| Formula | Case | Method | Remark | Number of contacts per unit area between film O and electrode Nb atoms [per nm²] | Shortest distance from a film oxygen atom to an electrode niobium atom [Å] | Mean interfacial bond length between film O and electrode Nb [Å] | Number of contacts per unit area between film Hf and electrode N atoms [per nm²] | Shortest distance from a film hafnium atom to an electrode nitrogen atom [Å] | Mean interfacial bond length between film Hf and electrode N [Å] |
|---|---|---|---|---|---|---|---|---|---|
| a shorted capacitor of polar (Pca21) Hf0.5Zr0.5O2 (001) between N-ended NbN(111) electrodes | 8 cation planes thick, ordered alloy, rock-salt NbN strained to fit the film, abrupt single-domain model, polarization counted from cubic fluorite, at the interface that the polarization points toward | r²SCAN+rVV10 | not checked against measurements; an electrode reconstructed; the film reconstructed here | 2.5 | 2.14 | 2.15 | 7.6 | 2.21 | 2.56 |
| (001)-oriented polar orthorhombic HfO2 (space group Pca2_1) between short-circuited nitrogen-terminated NbN(111) electrodes | 8 cation planes thick, rock-salt NbN strained to fit the film, abrupt single-domain model, polarization counted from cubic fluorite, at the interface that the polarization points toward | r²SCAN+rVV10 | not checked against measurements; an electrode reconstructed; the film reconstructed here | 2.5 | 2.03 | 2.03 | 15.3 | 2.28 | 2.53 |